DFT results

1. a-InGaZnO4, In atom (bonded to 5 O; 2.68 Å from the defect) at an O vacancy holding two H (charge +2; as one H on metal and a hydroxyl; the missing O was bonded to 3 In; nearest metals In at 2.0 Å, In at 2.1 Å, In at 2.3 Å, Zn at 3.1 Å and In at 3.2 Å): HSE06 on r2SCAN geometries (remark: such values missed their lab check, which had only other elements; a learned potential made the glass) ¹¹⁵In quadrupolar coupling constant C_Q -187 MHz